Relaxed structures from a DFT study of SiH2CH3 adsorbed on Ni-terminated δ-Ni2Si(100) (axes b < a < c) precovered with 7.6 CH3 per nm²

They can include metastable forms and reference structures, such as a clean host or a free molecule. Learned potentials proposed many of the starting structures, and made any amorphous part.

A slab (C9H29Ni48Si25), relaxed in rev-vdW-DF2 with the first 32 atoms held:
111
Lattice="10.2355 0 0 -0.551 10.2207 0 0 0 25" pbc="T T F"
Ni 0.311 1.679 6
Ni 7.85 4.234 6
Ni 5.154 6.789 6
Ni 2.457 9.344 6
Ni 4.737 0.949 6.646
Ni 2.041 3.504 6.646
Ni 9.58 6.059 6.646
Ni 6.883 8.614 6.646
Si 9.008 0.055 6.872
Si 6.311 2.61 6.872
Si 3.615 5.165 6.872
Si 0.918 7.72 6.872
Si 2.542 1.332 7.232
Si -0.155 3.887 7.232
Si 7.384 6.443 7.232
Si 4.687 8.998 7.232
Ni 8.507 2.226 7.459
Ni 5.81 4.782 7.459
Ni 3.114 7.337 7.459
Ni 0.417 9.892 7.459
Ni 6.777 0.401 8.104
Ni 4.081 2.956 8.104
Ni 1.384 5.511 8.104
Ni 8.923 8.067 8.104
Ni 0.762 2.154 8.508
Ni 8.3 4.709 8.508
Ni 5.604 7.264 8.508
Ni 2.907 9.819 8.508
Ni 9.268 0.329 9.154
Ni 6.571 2.884 9.154
Ni 3.874 5.439 9.154
Ni 1.178 7.994 9.154
Si 4.983 1.203 9.339
Si 2.28 3.774 9.34
Si 7.128 8.881 9.325
Si 9.836 6.321 9.353
Si 8.763 2.496 9.764
Si 6.052 5.037 9.756
Si 3.357 7.589 9.783
Si 0.65 10.122 9.789
Ni 2.771 1.59 9.932
Ni 7.636 6.71 9.941
Ni 0.085 4.139 10.008
Ni 4.921 9.247 9.988
Ni 7.218 0.845 10.514
Ni 4.481 3.403 10.546
Ni 1.795 5.969 10.595
Ni 9.345 8.501 10.586
Ni 0.405 1.702 10.997
Ni 7.89 4.344 10.998
Ni 5.248 6.802 11.027
Ni 2.535 9.45 10.966
Ni 4.7 0.987 11.605
Ni 2.023 3.486 11.604
Ni 9.544 6.07 11.619
Ni 6.861 8.619 11.567
Si 6.292 2.591 11.898
Si 8.971 0.026 12.032
Si 3.607 5.198 11.958
Si 0.85 7.638 12.096
Ni 8.507 2.23 12.15
Ni 3.091 7.382 12.19
Si 2.57 1.36 12.329
Ni 5.791 4.74 12.316
Si 7.352 6.478 12.343
Ni 0.434 9.833 12.264
Si -0.126 3.933 12.39
Si 4.715 9.062 12.394
Ni 6.767 0.476 12.892
Ni 4.055 3.132 13.02
Ni 1.488 5.467 13.062
Ni 8.902 8.271 13.095
C 2.126 0.563 14.043
H 8.529 2.365 13.983
C 9.387 3.104 13.997
H 3.269 7.427 14.042
C 4.076 8.215 14.029
H 1.062 9.796 14.104
C 5.935 4.041 14.217
H 7.014 3.871 14.261
C 7.678 6.631 14.251
H 3.472 2.758 14.403
H 3.121 0.384 14.475
H -0.029 2.582 14.5
H 4.955 7.732 14.475
H 9.034 3.926 14.637
Si 2.544 4.175 14.606
H 7.923 5.619 14.593
H 8.523 7.25 14.634
H 9.752 0.22 14.708
H 1.574 1.267 14.677
H 5.489 3.157 14.7
H -0.011 6.527 14.672
H 3.708 9.009 14.691
C 6.438 0.513 14.815
H 5.663 4.926 14.798
H 6.785 7 14.777
C 9.039 9.36 14.775
C 0.942 6.054 14.915
H 5.418 0.856 15.048
H 7.161 1.22 15.256
H 1.565 3.278 15.296
H 1.62 6.82 15.319
H 8.071 9.192 15.265
H 6.041 9.741 15.261
H -0.387 8.915 15.378
H 0.73 5.318 15.707
H 4.036 5.88 15.776
C 3.494 4.964 16.05
H 4.213 4.246 16.468
H 2.773 5.223 16.839

A slab (C9H29Ni48Si25), relaxed in rev-vdW-DF2 with the first 32 atoms held:
111
Lattice="10.2355 0 0 -0.551 10.2207 0 0 0 25" pbc="T T F"
Ni 0.311 1.679 6
Ni 7.85 4.234 6
Ni 5.154 6.789 6
Ni 2.457 9.344 6
Ni 4.737 0.949 6.646
Ni 2.041 3.504 6.646
Ni 9.58 6.059 6.646
Ni 6.883 8.614 6.646
Si 9.008 0.055 6.872
Si 6.311 2.61 6.872
Si 3.615 5.165 6.872
Si 0.918 7.72 6.872
Si 2.542 1.332 7.232
Si -0.155 3.887 7.232
Si 7.384 6.443 7.232
Si 4.687 8.998 7.232
Ni 8.507 2.226 7.459
Ni 5.81 4.782 7.459
Ni 3.114 7.337 7.459
Ni 0.417 9.892 7.459
Ni 6.777 0.401 8.104
Ni 4.081 2.956 8.104
Ni 1.384 5.511 8.104
Ni 8.923 8.067 8.104
Ni 0.762 2.154 8.508
Ni 8.3 4.709 8.508
Ni 5.604 7.264 8.508
Ni 2.907 9.819 8.508
Ni 9.268 0.329 9.154
Ni 6.571 2.884 9.154
Ni 3.874 5.439 9.154
Ni 1.178 7.994 9.154
Si 4.98 1.206 9.337
Si 2.277 3.778 9.335
Si 7.135 8.877 9.334
Si 9.839 6.325 9.46
Si 8.759 2.497 9.775
Si 6.061 5.041 9.756
Si 3.322 7.605 9.801
Si 0.659 10.089 9.78
Ni 2.769 1.589 9.915
Ni 4.934 9.255 9.944
Ni 0.077 4.13 10.033
Ni 7.616 6.696 9.981
Ni 7.202 0.863 10.521
Ni 4.503 3.396 10.509
Ni 1.794 5.939 10.537
Ni 9.255 8.478 10.54
Ni 0.41 1.605 11.036
Ni 5.166 6.853 11.016
Ni 2.585 9.496 10.978
Ni 7.944 4.394 11.05
Ni 4.691 1.001 11.601
Ni 2.028 3.404 11.567
Ni 6.834 8.618 11.577
Ni 9.647 6.203 11.753
Si 3.582 5.18 11.934
Si 9.021 0.019 11.979
Si 6.276 2.624 12.003
Ni 8.489 2.218 12.139
Ni 0.5 9.59 12.143
Ni 2.929 7.378 12.203
Ni 5.815 4.816 12.261
Si 4.663 9.038 12.328
Si 2.514 1.299 12.437
Si -0.139 3.91 12.386
Si 7.385 6.483 12.409
Ni 6.725 0.462 12.88
Ni 4.121 3.087 12.88
Ni 1.479 5.37 12.932
Ni 8.83 8.311 13.113
Si 0.838 7.556 13.264
H 8.5 2.326 13.965
C 9.361 3.059 13.98
H 3.461 7.276 13.974
C 4.118 8.19 13.966
C 2.171 0.962 14.299
C 7.76 6.625 14.329
Si 5.145 4.38 14.434
H 5.06 7.81 14.387
H 1.275 0.354 14.481
H -0.056 2.543 14.494
H 4.028 3.156 14.498
H 9.321 0.398 14.578
H 8.99 3.886 14.598
H 8.035 5.595 14.591
H 3.658 8.92 14.641
H 3.046 0.454 14.73
H 8.614 7.234 14.707
C 8.702 9.533 14.704
C 6.253 0.548 14.769
H 2.05 1.923 14.819
C 1.437 4.828 14.817
H 5.276 1.018 14.948
H 1.589 3.747 14.912
H 6.869 6.94 14.892
H 4.368 5.513 15.036
H 7.709 9.293 15.101
H 7.039 1.155 15.245
C 1.139 7.796 15.162
H 5.714 9.767 15.221
H 0.512 5.114 15.337
H 2.294 5.336 15.279
H 1.215 8.857 15.426
H 9.476 9.217 15.41
H 2.056 7.296 15.492
H 7.098 3.191 15.557
H 0.307 7.356 15.733
C 6.298 3.878 15.846
H 6.742 4.774 16.302
H 5.685 3.381 16.614

A slab (C9H29Ni48Si25), relaxed in rev-vdW-DF2 with the first 32 atoms held:
111
Lattice="10.2355 0 0 -0.551 10.2207 0 0 0 25" pbc="T T F"
Ni 0.311 1.679 6
Ni 7.85 4.234 6
Ni 5.154 6.789 6
Ni 2.457 9.344 6
Ni 4.737 0.949 6.646
Ni 2.041 3.504 6.646
Ni 9.58 6.059 6.646
Ni 6.883 8.614 6.646
Si 9.008 0.055 6.872
Si 6.311 2.61 6.872
Si 3.615 5.165 6.872
Si 0.918 7.72 6.872
Si 2.542 1.332 7.232
Si -0.155 3.887 7.232
Si 7.384 6.443 7.232
Si 4.687 8.998 7.232
Ni 8.507 2.226 7.459
Ni 5.81 4.782 7.459
Ni 3.114 7.337 7.459
Ni 0.417 9.892 7.459
Ni 6.777 0.401 8.104
Ni 4.081 2.956 8.104
Ni 1.384 5.511 8.104
Ni 8.923 8.067 8.104
Ni 0.762 2.154 8.508
Ni 8.3 4.709 8.508
Ni 5.604 7.264 8.508
Ni 2.907 9.819 8.508
Ni 9.268 0.329 9.154
Ni 6.571 2.884 9.154
Ni 3.874 5.439 9.154
Ni 1.178 7.994 9.154
Si 4.976 1.204 9.327
Si 7.136 8.878 9.309
Si 2.28 3.785 9.365
Si 9.843 6.327 9.386
Si 6.057 5.037 9.75
Si 8.759 2.498 9.767
Si 3.343 7.584 9.788
Si 0.655 10.095 9.799
Ni 2.762 1.598 9.932
Ni 7.635 6.709 9.946
Ni 0.082 4.133 10.011
Ni 4.927 9.245 9.952
Ni 7.207 0.854 10.509
Ni 4.492 3.408 10.545
Ni 1.767 5.982 10.587
Ni 9.34 8.477 10.6
Ni 0.395 1.659 11.003
Ni 7.896 4.365 11.007
Ni 5.237 6.792 11.03
Ni 2.572 9.457 10.961
Ni 6.836 8.629 11.536
Ni 4.709 0.981 11.589
Ni 1.996 3.467 11.631
Ni 9.572 6.086 11.655
Si 6.283 2.591 11.921
Si 3.623 5.182 11.922
Si 8.996 0.053 11.952
Ni 8.491 2.242 12.148
Ni 3.033 7.368 12.162
Ni 0.471 9.731 12.246
Si 2.558 1.321 12.308
Si 7.358 6.502 12.348
Si -0.158 3.919 12.393
Ni 5.803 4.736 12.354
Si 4.694 9.047 12.353
Si 0.766 7.517 12.677
Ni 6.759 0.463 12.886
Ni 4.06 3.07 12.98
Ni 1.556 5.357 13.054
Ni 8.781 8.369 13.11
C 2.1 0.535 14.015
H 8.484 2.378 14.008
C 9.36 3.092 14.011
H 3.44 7.291 13.982
C 4.123 8.184 13.994
H 0.964 9.805 14.075
C 5.989 4.135 14.265
H 7.077 4.06 14.333
C 7.678 6.687 14.264
H 5.054 7.795 14.427
H 3.073 0.297 14.464
H -0.055 2.559 14.501
H 3.633 2.668 14.461
H 9.614 0.378 14.627
H 1.571 1.261 14.642
Si 2.623 3.963 14.579
H 8.072 5.721 14.601
C 0.939 6.952 14.56
H 5.597 3.217 14.722
H 9.036 3.922 14.657
H 8.404 7.434 14.661
H 3.675 8.921 14.671
C 6.329 0.554 14.789
H 5.631 4.995 14.838
H 1.323 5.901 14.77
H 6.739 6.911 14.788
C 8.906 9.523 14.755
H 5.298 0.89 14.976
H -0.027 6.95 15.074
H 1.652 7.6 15.091
H 7.027 1.277 15.243
H 1.598 3.138 15.301
H 7.94 9.377 15.257
H 5.923 9.792 15.263
H 9.717 9.123 15.385
H 3.9 5.882 15.7
C 3.362 4.977 16.012
H 4.051 4.348 16.596
H 2.538 5.283 16.674

A slab (C9H29Ni48Si25), relaxed in rev-vdW-DF2 with the first 32 atoms held:
111
Lattice="10.2355 0 0 -0.551 10.2207 0 0 0 25" pbc="T T F"
Ni 0.311 1.679 6
Ni 7.85 4.234 6
Ni 5.154 6.789 6
Ni 2.457 9.344 6
Ni 4.737 0.949 6.646
Ni 2.041 3.504 6.646
Ni 9.58 6.059 6.646
Ni 6.883 8.614 6.646
Si 9.008 0.055 6.872
Si 6.311 2.61 6.872
Si 3.615 5.165 6.872
Si 0.918 7.72 6.872
Si 2.542 1.332 7.232
Si -0.155 3.887 7.232
Si 7.384 6.443 7.232
Si 4.687 8.998 7.232
Ni 8.507 2.226 7.459
Ni 5.81 4.782 7.459
Ni 3.114 7.337 7.459
Ni 0.417 9.892 7.459
Ni 6.777 0.401 8.104
Ni 4.081 2.956 8.104
Ni 1.384 5.511 8.104
Ni 8.923 8.067 8.104
Ni 0.762 2.154 8.508
Ni 8.3 4.709 8.508
Ni 5.604 7.264 8.508
Ni 2.907 9.819 8.508
Ni 9.268 0.329 9.154
Ni 6.571 2.884 9.154
Ni 3.874 5.439 9.154
Ni 1.178 7.994 9.154
Si 4.979 1.206 9.321
Si 2.271 3.783 9.327
Si 9.835 6.326 9.448
Si 7.141 8.863 9.351
Si 8.748 2.479 9.781
Si 6.075 5.042 9.782
Si 3.308 7.599 9.793
Si 0.67 10.113 9.79
Ni 2.779 1.609 9.925
Ni 4.926 9.247 9.926
Ni 0.066 4.135 9.999
Ni 7.625 6.682 10.039
Ni 7.183 0.838 10.525
Ni 4.514 3.418 10.536
Ni 1.774 5.931 10.544
Ni 9.336 8.479 10.526
Ni 0.355 1.65 11.012
Ni 5.163 6.887 10.982
Ni 2.596 9.51 10.95
Ni 7.985 4.278 11.057
Ni 1.919 3.429 11.548
Ni 4.747 0.997 11.595
Ni 6.792 8.656 11.6
Si 3.62 5.225 11.832
Ni 9.673 6.139 11.754
Si 9.027 -0.001 11.875
Si 6.319 2.633 11.965
Ni 5.814 4.797 12.215
Ni 2.929 7.436 12.178
Ni 0.489 9.677 12.208
Si 2.535 1.302 12.296
Ni 8.5 2.151 12.301
Si 7.403 6.505 12.398
Si 4.675 9.086 12.362
Si 9.954 3.975 12.555
Ni 4.036 3.039 12.861
Ni 1.582 5.412 12.913
Ni 8.804 8.182 12.926
Ni 6.699 0.605 13.043
Si 0.78 7.561 13.218
C 1.833 0.755 14.015
C 6.717 5.717 14.043
H 3.574 7.361 14.022
C 4.133 8.325 14.044
H 6.121 4.766 14.081
H 0.468 10.2 14.051
C 8.426 1.316 14.196
Si 3.26 4.594 14.218
H 9.521 1.289 14.282
H 1.387 1.664 14.445
H 3.49 2.959 14.374
H 1.689 4.838 14.442
H 8.121 0.302 14.515
C 9.645 4.042 14.489
H 7.627 5.477 14.601
H 6.145 6.48 14.58
H 5.076 8.099 14.566
H 3.549 9.034 14.638
H 2.639 0.388 14.664
H 4.603 0.821 14.681
C 5.691 0.886 14.732
H 8.608 3.784 14.725
C 8.284 8.237 14.82
H 8.016 2.034 14.91
H 9.853 5.052 14.866
H 7.213 8.457 14.94
H 0.07 3.332 15.01
H 5.966 1.885 15.101
C 1.046 7.666 15.138
H 8.507 7.292 15.333
H 8.869 9.042 15.29
H 6.082 0.117 15.42
H 2.074 7.418 15.427
H 0.801 8.657 15.548
H 0.378 6.938 15.62
C 3.948 5.191 15.868
H 4.031 6.284 15.941
H 4.93 4.744 16.069
H 3.246 4.854 16.649

A slab (C9H29Ni48Si25), relaxed in rev-vdW-DF2 with the first 32 atoms held:
111
Lattice="10.2355 0 0 -0.551 10.2207 0 0 0 25" pbc="T T F"
Ni 0.311 1.679 6
Ni 7.85 4.234 6
Ni 5.154 6.789 6
Ni 2.457 9.344 6
Ni 4.737 0.949 6.646
Ni 2.041 3.504 6.646
Ni 9.58 6.059 6.646
Ni 6.883 8.614 6.646
Si 9.008 0.055 6.872
Si 6.311 2.61 6.872
Si 3.615 5.165 6.872
Si 0.918 7.72 6.872
Si 2.542 1.332 7.232
Si -0.155 3.887 7.232
Si 7.384 6.443 7.232
Si 4.687 8.998 7.232
Ni 8.507 2.226 7.459
Ni 5.81 4.782 7.459
Ni 3.114 7.337 7.459
Ni 0.417 9.892 7.459
Ni 6.777 0.401 8.104
Ni 4.081 2.956 8.104
Ni 1.384 5.511 8.104
Ni 8.923 8.067 8.104
Ni 0.762 2.154 8.508
Ni 8.3 4.709 8.508
Ni 5.604 7.264 8.508
Ni 2.907 9.819 8.508
Ni 9.268 0.329 9.154
Ni 6.571 2.884 9.154
Ni 3.874 5.439 9.154
Ni 1.178 7.994 9.154
Si 2.285 3.777 9.325
Si 9.824 6.321 9.343
Si 5.009 1.209 9.412
Si 7.128 8.875 9.381
Si 0.666 10.15 9.73
Si 8.758 2.484 9.767
Si 6.047 5.039 9.765
Si 3.361 7.603 9.772
Ni 2.804 1.592 9.902
Ni 0.088 4.139 9.972
Ni 7.634 6.713 9.983
Ni 4.916 9.259 10.037
Ni 1.797 5.987 10.535
Ni 7.257 0.806 10.591
Ni 4.447 3.403 10.609
Ni 9.405 8.551 10.595
Ni 0.386 1.665 10.991
Ni 7.922 4.343 10.992
Ni 5.254 6.866 10.973
Ni 2.446 9.429 10.996
Ni 1.976 3.515 11.582
Ni 9.585 6.072 11.607
Si 6.349 2.626 11.669
Ni 6.921 8.598 11.67
Ni 4.729 0.896 11.766
Si 9.057 0.019 12.043
Si 3.532 5.128 12.012
Si 0.904 7.72 12.1
Si 2.485 1.336 12.18
Ni 8.522 2.235 12.201
Ni 5.743 4.738 12.21
Ni 3.145 7.349 12.165
Si -0.15 3.96 12.35
Si 7.39 6.427 12.392
Si 4.799 8.982 12.417
Ni 0.438 9.891 12.529
Ni 1.456 5.645 12.975
Ni 8.982 7.998 13.003
Ni 6.95 0.384 13.118
Ni 3.829 2.969 13.133
Si 5.091 1.316 14.028
H 6.737 1.678 13.992
C 9.505 3.183 14.036
H 5.751 4.921 14.037
C 6.61 5.652 14.017
H 3.415 7.279 14.008
C 4.017 8.224 14.024
H 8.686 2.406 14.066
H 5.125 2.965 14.092
H 0.132 2.697 14.509
H 3.385 8.968 14.519
C 0.633 10.149 14.487
H 7.417 5.164 14.576
H 6.231 6.511 14.586
H 1.674 0.88 14.72
H 1.85 3.629 14.676
H 9.134 4.008 14.662
H 4.868 7.96 14.668
C 2.842 3.216 14.839
C 8.983 7.342 14.833
H 8.087 9.693 14.827
C 1.642 6.086 14.874
H 9.251 6.286 14.932
H 1.245 9.321 14.876
C 7.019 9.905 14.887
H -0.342 10.141 14.989
H 1.424 7.139 15.091
H 2.655 5.848 15.225
H 6.489 8.982 15.152
H 7.998 7.519 15.283
H 9.738 7.957 15.343
H 2.768 2.294 15.421
H 3.451 3.943 15.395
H 0.921 5.455 15.419
H 7.403 0.442 15.663
C 4.674 0.775 15.792
H 3.62 0.486 15.896
H 4.747 10.155 16.111
H 4.858 1.624 16.469

A slab (C8H24Ni48Si24), relaxed in rev-vdW-DF2 with the first 32 atoms held:
104
Lattice="10.2355 0 0 -0.551 10.2207 0 0 0 25" pbc="T T F"
Ni 0.311 1.679 6
Ni 7.85 4.234 6
Ni 5.154 6.789 6
Ni 2.457 9.344 6
Ni 4.737 0.949 6.646
Ni 2.041 3.504 6.646
Ni 9.58 6.059 6.646
Ni 6.883 8.614 6.646
Si 9.008 0.055 6.872
Si 6.311 2.61 6.872
Si 3.615 5.165 6.872
Si 0.918 7.72 6.872
Si 2.542 1.332 7.232
Si -0.155 3.887 7.232
Si 7.384 6.443 7.232
Si 4.687 8.998 7.232
Ni 8.507 2.226 7.459
Ni 5.81 4.782 7.459
Ni 3.114 7.337 7.459
Ni 0.417 9.892 7.459
Ni 6.777 0.401 8.104
Ni 4.081 2.956 8.104
Ni 1.384 5.511 8.104
Ni 8.923 8.067 8.104
Ni 0.762 2.154 8.508
Ni 8.3 4.709 8.508
Ni 5.604 7.264 8.508
Ni 2.907 9.819 8.508
Ni 9.268 0.329 9.154
Ni 6.571 2.884 9.154
Ni 3.874 5.439 9.154
Ni 1.178 7.994 9.154
Si 4.985 1.208 9.311
Si 2.282 3.783 9.338
Si 7.141 8.873 9.335
Si 9.83 6.332 9.477
Si 8.755 2.485 9.789
Si 6.048 5.029 9.79
Si 3.311 7.593 9.799
Si 0.666 10.104 9.761
Ni 2.781 1.599 9.92
Ni 4.937 9.247 9.917
Ni 0.074 4.132 10.007
Ni 7.598 6.686 10
Ni 7.221 0.843 10.528
Ni 9.265 8.481 10.52
Ni 4.502 3.404 10.551
Ni 1.781 5.928 10.555
Ni 0.395 1.636 11.034
Ni 7.966 4.38 11.011
Ni 5.144 6.858 11.004
Ni 2.589 9.466 10.989
Ni 4.749 0.946 11.55
Ni 1.993 3.446 11.563
Ni 6.817 8.625 11.581
Ni 9.642 6.168 11.778
Si 9.03 0.031 12.034
Si 6.26 2.557 12.039
Si 3.554 5.152 12.009
Ni 0.484 9.666 12.122
Ni 8.499 2.251 12.172
Ni 5.779 4.744 12.218
Ni 2.931 7.376 12.203
Si 2.504 1.239 12.312
Si 4.676 9.012 12.323
Si -0.138 3.94 12.408
Si 7.374 6.47 12.399
Ni 6.809 0.488 12.925
Ni 4.024 2.944 12.868
Ni 1.483 5.445 12.975
Ni 8.803 8.184 12.953
Si 0.82 7.657 13.277
C 9.426 3.096 14.036
H 5.923 4.805 14.044
C 6.679 5.655 14.035
H 8.588 2.344 14.05
H 3.632 7.382 14.102
C 4.208 8.34 14.066
C 2.943 1.634 14.199
H 3.668 2.465 14.533
H 0.04 2.589 14.51
H 3.371 0.722 14.633
H 7.551 5.251 14.566
H 6.208 6.441 14.635
H 5.162 8.131 14.573
H 3.652 9.091 14.636
H 2.004 1.885 14.712
H 9.077 3.918 14.677
C 6.575 0.925 14.813
C 8.238 8.284 14.828
C 1.563 5.06 14.896
H 7.158 8.453 14.913
H 6.542 2.004 15.029
H 1.729 3.988 15.057
C 1.092 8.139 15.124
H 5.654 0.466 15.204
H 0.97 9.228 15.236
H 7.448 0.481 15.321
H 2.411 5.621 15.319
H 8.772 9.14 15.267
H 0.638 5.362 15.41
H 8.51 7.359 15.357
H 2.082 7.847 15.493
H 0.34 7.648 15.752
